compound & space group & case & method & remark & electron effective mass m* [m_e] & experiment \\
\hline
Tl$_{2}$Cs$_{2}$Br$_{3}$Cl$_{3}$ & Fmm2 & - & DFT-PBEsol & - & 0.22 & - \\
Ruddlesden–Popper Ti$_{3}$Ag$_{2}$La$_{2}$O$_{10}$ & - & - & PBE+U & - & 0.66 & - \\
Al$_{2}$B$_{3}$N$_{3}$P$_{2}$ & Cm & at 20 GPa & LAK & doubtful & 0.60 & - \\
GaBaLiP$_{2}$ & I$\bar{4}$m2 & +2% uniaxial strain along [001] & DFT-PBEsol & - & 0.30 & - \\
WHfO$_{5}$ & Pmn2$_{1}$ & - & DFT-PBE & - & 0.76 & - \\
Ti2CaBaO6 & P4/mmm & - & LAK & - & 0.65 & - \\
SnSiC$_{2}$ & P6$_{3}$mc & +0.75% uniaxial strain along [11-20] & DFT-PBEsol & - & 0.35 & - \\
H$_{2}$YGaO$_{4}$ & Pm & - & GLLB-SC & - & 0.43 & - \\
AlInS$_{3}$ & P6$_{3}$/mmc & - & DFT-r2SCAN & - & 0.17 & - \\
TiZrPb$_{2}$O$_{6}$ & P4mm & +1.2% biaxial strain in the (001) plane & DFT-PBEsol & doubtful & 0.84 & - \\
TiPb$_{9}$O$_{11}$ & P4 & -0.75% biaxial strain in the (001) plane & DFT (LDA) & - & 0.47 & - \\
ZnCdS$_{2}$ & P3m1 & +3% biaxial strain in the (10-10) plane, other dimensions held & DFT-PBEsol & - & 0.13 & - \\
LuYSi$_{2}$O$_{7}$ & C2 & on the lattice of LuInSi2O7 & DFT-PBEsol & - & 0.50 & - \\
BiSb$_{3}$S$_{6}$ & - & 2D slab & GLLB-SC & - & 0.19 & - \\
AlGa$_{3}$As$_{4}$ & R3m & - & DFT-PBE & - & 0.02 & - \\
SnSi$_{4}$C$_{5}$ & R3m & +3% uniaxial strain along [11-20] & GFN1-xTB (tight binding) & - & 0.66 & - \\
TiSi$_{2}$O$_{6}$ & C222 & at 4 GPa & BLYP & doubtful & 3.01 & - \\
Al$_{2}$InPAs$_{2}$ & Imm2 & - & DFT (LDA) & doubtful & 0.32 & - \\
HfSiC$_{2}$ & P6$_{3}$mc & - & mBJ & - & 0.65 & - \\
NbTaNa$_{2}$O$_{6}$ & R3 & +1.5% biaxial strain in the (0001) plane & DFT-r2SCAN & doubtful: the k-points may have missed a band edge, or a crossing of bands & 2.81 & - \\
cuprite (Cu$_{2}$O) & - & +2.4% biaxial strain in the (001) plane, other dimensions held & DFT (LDA) & - & 0.93 & unstrained Cu2O (Pn-3m): electron mass 1 m_e \\
Si$_{2}$GeN$_{4}$ & P2$_{1}$/m & -2.4% biaxial strain in the (100) plane & DFT-PBEsol & - & 0.56 & - \\
Zn2GaAl3O8 & Cm & - & DFT-PBE & - & 0.30 & - \\
HfGe2SiO8 & Cmmm & +1.2% uniaxial strain along [010] & DFT-PBE & - & 0.33 & - \\